Calculated properties

Compound & System & Functional & Remark & Result \\
\hline
the reaction 4 CoSi(s) + Co(CH2CHCH2)(CO)3(g) → 5/2 Co2Si(s) + 3/2 SiO2(s) + 19/4 C(s) + 5/4 CH4(g) & - & r2SCAN+rVV10//rev-vdW-DF2 & this method missed its lab check, putting depositions too far uphill & electronic energy change of the reaction, ΔE -9.76 eV; reaction free energy ΔG(T = 200 °C, p$_i$ = 1 bar for each gas) -9.09 eV; reaction free energy ΔG(T = 300 °C, p$_i$ = 1 bar for each gas) -8.96 eV; reaction free energy ΔG(T = 400 °C, p$_i$ = 1 bar for each gas) -8.82 eV \\
fragmentation of adsorbed Ti(C$_6$H$_6$)$_2$ into Ti(C$_6$H$_6$) and C$_6$H$_6$ adspecies on Al-terminated Al$_3$Ti(110) & - & r2SCAN+rVV10//rev-vdW-DF2 & the same calculation in rev-vdW-DF2 missed its lab check; DFT didn't follow the whole path & transition-state energy relative to the adsorbed reactant 0.62 eV; E$_{TS}$ relative to the gas-phase reactant -0.17 eV \\
clean (110) surface of AlAs & reaction Sb (adatom) + As (top layer) → Sb (top layer) + As (adatom) (an adatom's exchange into the top layer), A = 1.36 nm² per surface cell & transition-state theory on rev-vdW-DF2//r2SCAN+rVV10 & not checked against measurements; a lower path may exist & lg(k/s⁻¹) at 400 °C 2.6; lg(k/s⁻¹) at 550 °C 4.4; lg(k/s⁻¹) at 700 °C 5.6 \\
shorted SrRuO$_3$(001)/PbTiO$_3$(001)/SrRuO$_3$(001) MFM stack (tetragonal P4mm ferroelectric, RuO$_2$ electrode termination) & 17 cation planes thick, ending in PbO, cubic perovskite SrRuO3 strained to fit the film, abrupt single-domain model, with Sr in place of all the outermost cations at its top interface & spin-polarized r2SCAN+rVV10 on geometries relaxed without spin & not checked against measurements & E$_{up}$ − E$_{down}$ per unit area -0.03 J/m^2 \\